Calculations on Nb₂MoWSe₈ in Pm, No. 6 with HSE06+D3(BJ) (remark: doubtful: it includes the strain energy of another functional's geometry) yield an E_form of -0.80 eV/atom.
Calculations on NaAu₃Co₄O₈ in Imm2, No. 44 with HSE06 yield an E_form of -1.00 eV/atom.
Calculations on Li₄Tl₂Al₂Se₃S₅ in P1, No. 1 with SevenNet-0 (machine-learned potential) yield an E_form of -0.92 eV/atom.
With MACE-MPA-0 (machine-learned potential), we obtain for CaCu₃Si₃GeO₁₂ in R3̄, No. 148 an E_form of -1.96 eV/atom.
Calculations on Ti2Pt3Cu3 in R32 with HSE06 (remark: doubtful: it includes the strain energy of another functional's geometry) yield an E_form of -0.65 eV/atom.
With rVV10, we obtain for NiV₂Se₆ in C2/m, No. 12 an E_form of -0.47 eV/atom.
With MACE-MPA-0 (machine-learned potential), we obtain for FePd2Ni5 in I4/mmm an E_form of -0.02 eV/atom.
As measured, La2WO6 (phase not stated) has a formation enthalpy of -2807 kJ/mol, or -3.233 eV/atom. Calculations on La₂WO₆ in P2₁/c, No. 14 with PBEsol yield an E_form of -3.03 eV/atom.
With HSE06, we obtain for CaPbMo2O8 in I-4 an E_form of -2.20 eV/atom.
Calculations on MnAuO₃ in P2₁/m, No. 11 with HSE06 (remark: not the ground state; doubtful: it includes the strain energy of another functional's geometry) yield an E_form of -0.91 eV/atom.
With rVV10, we obtain for a free-standing 2D crystal of InSbSSe₂ in P3m1, No. 156 (layer number N = 1) an E_form of -0.35 eV/atom.
Calculations on Ca₂CuO₂Cl₂ in I4/mmm, No. 139 with PBEsol yield an E_form of -2.13 eV/atom.
Calculations on HfRh3In2 in Cmmm with BLYP (remark: doubtful: it includes the strain energy of another functional's geometry) yield an E_form of -0.54 eV/atom.
Calculations on Na₄AlGaF₁₀ in C2/m, No. 12 with r2SCAN yield an E_form of -3.25 eV/atom.
Calculations on Cd₂Zn₆SeS₅Te₂ in Cm, No. 8 with PET-OMat-S (machine-learned potential) yield an E_form of -0.63 eV/atom.
With PBEsol, we obtain for IrRhCoNi in R3m, No. 160 an E_form of 0.07 eV/atom.